Na<sub>4</sub>WSe<sub>4</sub>S [Pna2<sub>1</sub>]
functional: r²SCAN
formation energy per atom: -0.97 eV atom⁻¹

LaGeP<sub>2</sub> [P1]
functional: r2SCAN+rVV10
formation energy per atom: -0.90 eV atom⁻¹

Sc6CuGaC2 [Fm-3m]
functional: r²SCAN
formation energy per atom: -0.55 eV atom⁻¹

Ag3Sn5Bi2 [P-3m1]
functional: r2SCAN+rVV10
formation energy per atom: 0.12 eV atom⁻¹

Fe3Sb2 [P63/mmc]
functional: r2SCAN+rVV10
formation energy per atom: 0.06 eV atom⁻¹

InSi<sub>2</sub>Sb [P-3m1]
functional: r2SCAN+rVV10
formation energy per atom: 0.15 eV atom⁻¹

SnNbO<sub>3</sub> [Fd-3m]
functional: r2SCAN+rVV10
formation energy per atom: -2.22 eV atom⁻¹

Tm2Cr2O7 [P21]
functional: r2SCAN+U
formation energy per atom: -2.95 eV atom⁻¹

CuIn<sub>2</sub>WO<sub>4</sub> [P4/nmm]
functional: r²SCAN
formation energy per atom: -1.28 eV atom⁻¹

ZrWO<sub>5</sub> [P2<sub>1</sub>/c]
functional: r2SCAN+rVV10
formation energy per atom: -2.94 eV atom⁻¹

Li2Hf4V3N9 [C2/m]
functional: r²SCAN
formation energy per atom: -1.58 eV atom⁻¹

Ga<sub>4</sub>O<sub>2</sub>(C<sub>3</sub>N<sub>6</sub>)(CN<sub>2</sub>) [Cc]
functional: r2SCAN+rVV10
formation energy per atom: -0.54 eV atom⁻¹

VMoC [P31m]
functional: r²SCAN
formation energy per atom: -0.38 eV atom⁻¹

Ni<sub>2</sub>C [Cmmm]
functional: r²SCAN
formation energy per atom: 0.36 eV atom⁻¹

Sc5C3As [C2/m]
functional: r²SCAN
formation energy per atom: -0.85 eV atom⁻¹

Pd2HfO5 [P2/m], no spin
functional: r²SCAN
formation energy per atom: -1.68 eV atom⁻¹

Cu<sub>3</sub>O<sub>4</sub> [I4<sub>1</sub>/a]
functional: r²SCAN
formation energy per atom: -0.61 eV atom⁻¹

magnesium germanium diphosphide (MgGeP<sub>2</sub>) [I-42d]
functional: r2SCAN+rVV10
formation energy per atom: -0.39 eV atom⁻¹

Co<sub>2</sub>Al [Pnma]
functional: r²SCAN
formation energy per atom: -0.22 eV atom⁻¹

Nb<sub>2</sub>S<sub>5</sub> [Cm]
functional: r2SCAN+rVV10
formation energy per atom: -1.04 eV atom⁻¹

Tc<sub>4</sub>Os<sub>3</sub>Al [Pmm2]
functional: r²SCAN
formation energy per atom: -0.10 eV atom⁻¹

TaCoSi<sub>2</sub> [Immm]
functional: r²SCAN
formation energy per atom: -0.52 eV atom⁻¹

La<sub>5</sub>Sb<sub>4</sub>P [P6<sub>3</sub>/mmc]
functional: r2SCAN+rVV10
formation energy per atom: -1.50 eV atom⁻¹

SnGe2 [P-1]
functional: r²SCAN
formation energy per atom: 0.03 eV atom⁻¹